Simulation summary

Task: estimate the r2SCAN result for Rb2BaNb2O7 in C2/m.
Answer: density-of-states mass of conduction electrons 1.4 mₑ, 300 K effective density of conduction-band states N_C 4e+19 cm^-3, E_CB2 − E_CB1 0.06 eV, hole effective mass 3.9 mₑ, density of states effective mass of holes 6.7 mₑ and N_v at 300 K 4.3e+20 cm^-3

Task: estimate the r2SCAN result for Ga₆B₅O₁₅F₃ in P6₃/m, #176.
Answer: density-of-states mass of conduction electrons 0.46 mₑ, 300 K effective density of conduction-band states N_C 7.9e+18 cm^-3, E_CB2 − E_CB1 1.60 eV, hole effective mass 8.2 mₑ, density of states effective mass of holes 12 mₑ and N_v at 300 K 1.1e+21 cm^-3

Q: What does r2SCAN give for CaCO₃-IIIb?
A: The density-of-states mass of conduction electrons is 4.1 mₑ, the 300 K effective density of conduction-band states N_C is 2.1e+20 cm^-3, the E_CB2 − E_CB1 is 0.03 eV, the hole effective mass is 3.0 mₑ, the density of states effective mass of holes is 5.1 mₑ and the N_v at 300 K is 2.9e+20 cm^-3.

Task: estimate the r²SCAN+U result for YMn₃B₄O₁₂ in R3, #146.
Answer: density-of-states mass of conduction electrons 1.5 mₑ, 300 K effective density of conduction-band states N_C 4.6e+19 cm^-3, separation between the lowest conduction band and the next one of the same spin 0.09 eV, energy offset to the CBM of the other spin channel 2.39 eV, hole effective mass 6.9 mₑ and density of states effective mass of holes 6.4 mₑ

Task: estimate the r2SCAN result for Ga₂CaAs₂ in R3̄m, #166.
Answer: density-of-states mass of conduction electrons 0.51 mₑ, 300 K effective density of conduction-band states N_C 9.1e+18 cm^-3, E_CB2 − E_CB1 0.46 eV, hole effective mass 0.11 mₑ, density of states effective mass of holes 0.16 mₑ and N_v at 300 K 1.6e+18 cm^-3

Q: What does r2SCAN give for FePSe in P2₁/c, #14?
A: The density-of-states mass of conduction electrons is 5.9 mₑ, the 300 K effective density of conduction-band states N_C is 3.6e+20 cm^-3, the E_CB2 − E_CB1 is 0.00 eV, the hole effective mass is 3.6 mₑ, the density of states effective mass of holes is 12 mₑ and the N_v at 300 K is 1e+21 cm^-3.

Task: estimate the r²SCAN+rVV10 result for C₂HCuN₄O₂ in P2₁2₁2₁, #19.
Answer: density-of-states mass of conduction electrons 10 mₑ, 300 K effective density of conduction-band states N_C 8.4e+20 cm^-3, E_CB2 − E_CB1 0.00 eV, hole effective mass 6.9 mₑ, density of states effective mass of holes 9.9 mₑ and N_v at 300 K 7.8e+20 cm^-3

Task: estimate the r²SCAN+U result for AmCr₄La₃O₁₂ in Pm, #6.
Answer: density-of-states mass of conduction electrons 7.1 mₑ, 300 K effective density of conduction-band states N_C 4.7e+20 cm^-3, separation between the lowest conduction band and the next one of the same spin 1.58 eV, energy offset to the CBM of the other spin channel 1.65 eV, hole effective mass 25 mₑ and density of states effective mass of holes 9.6 mₑ

Task: estimate the r2SCAN result for RbH₃Cl₄ in R3̄c, #167.
Answer: density-of-states mass of conduction electrons 0.46 mₑ, 300 K effective density of conduction-band states N_C 7.9e+18 cm^-3, E_CB2 − E_CB1 1.14 eV, hole effective mass 12 mₑ, density of states effective mass of holes 22 mₑ and N_v at 300 K 2.5e+21 cm^-3

Q: What does r²SCAN+rVV10 give for Tl₂KCsCl₄ in P2/m, #10?
A: The density-of-states mass of conduction electrons is 0.52 mₑ, the 300 K effective density of conduction-band states N_C is 9.4e+18 cm^-3, the E_CB2 − E_CB1 is 0.57 eV, the hole effective mass is 1.8 mₑ, the density of states effective mass of holes is 2.1 mₑ and the N_v at 300 K is 7.6e+19 cm^-3.

Q: What does r²SCAN+rVV10 give for Pa₂InK₃Te₆ in C2/m, #12?
A: The density-of-states mass of conduction electrons is 7.6 mₑ, the 300 K effective density of conduction-band states N_C is 5.3e+20 cm^-3, the separation between the lowest conduction band and the next one of the same spin is 0.03 eV, the hole effective mass is 1.9 mₑ, the density of states effective mass of holes is 2.0 mₑ and the N_v at 300 K is 6.9e+19 cm^-3.

Task: estimate the r²SCAN+rVV10 result for Na₂KSbSe₄ in I4̄2m, #121.
Answer: density-of-states mass of conduction electrons 0.70 mₑ, 300 K effective density of conduction-band states N_C 1.5e+19 cm^-3, E_CB2 − E_CB1 2.08 eV, hole effective mass 1.8 mₑ, density of states effective mass of holes 2.9 mₑ and N_v at 300 K 1.3e+20 cm^-3